tetragonal V8N (space group P4_2/mnm) by DFT-PBEsol => ΔEf -0.38 eV atom⁻¹
δ′-dititanium nitride, Mo(Ti) defect, 1 out of 20 by DFT (LDA) => electronic density of states near the Fermi level (within about 0.4 eV) 0.526 states/eV per atom
monoclinic InGa3AlSb5 (space group Cm), Vac(Ga)⁰ defect (site 2 of 3), calculated in a cell of 30 atoms by DFT-PBEsol => average nearest-neighbor outward relaxation at the defect site -0.341 angstrom, maximum atomic displacement in the host lattice 0.365 angstrom
orthorhombic silver tricyanomethanide (AgC4N3) (space group Ima2), freestanding sheet, 1-layer by HSE06+D3(BJ) => calculated band gap 4.71 eV
RuNi3InSi7 (space group Amm2), middle pair by optPBE-vdW => electronic density of states near the Fermi level (within about 0.4 eV) 0.288 states/eV per atom
trigonal ordered Hf0.2Ti0.8S2 (space group P-3m1) by r2SCAN+D3(BJ) => calculated widest gap in the density of states around EF 0.318 eV, calculated HOMO-LUMO gap 0.318 eV
ScPt2In, (110)-oriented film, thickness ~7 Å, Cd replacing the outermost In atoms by HSE12s+SOC => electronic density of states near the Fermi level (within about 0.2 eV) 0.336 states/eV per atom
monoclinic PtSn2Nb2S10 (space group Cm), freestanding sheet, 2L by HSE06+D3(BJ) (remark: doubtful) => ionisation energy 6.02 eV